Calculated properties

transition-state theory on rev-vdW-DF2//r²SCAN+rVV10 gives the reaction [C4H9O3P]H* + MoO2Cl2 → [C4H9O3P]MoOCl2(OH)* at a full inhibitor layer of butylphosphonic acid (bound by BuPO3H2 + OH* → PC4H10O3* + H2O; 3.3 per nm²), less one molecule per cell, on a-HfO₂ (6.7 OH/nm²) (1.19 nm² surface unit cell, gas-phase pressure of 10 Pa) (remark: not checked against measurements; one patch of a glass that a learned potential made; with estimated vibrations) a log10 of the first-order rate constant for reaction of the adsorbed species, in s⁻¹, at 400 °C of 3.3.
r2SCAN predicts that a Ti atom (bonded to 1 O at 1.98 Å and 5 N at 2.09 to 2.14 Å; 2.2 Å from the defect's centre; in the electrode's outer plane) at an O vacancy (2.0 Å into the monoclinic ZrO2(010) from the electrode's outer plane) in a stack of monoclinic ZrO2(010) between TiN(001) electrodes with 5.5 more O per nm² (remark: one small model of the interface; includes a wider rearrangement of the stack; atoms move off their sites; the defect has rebonded away from its first site) has a Ti Bader charge (ground state) of 2.05 e.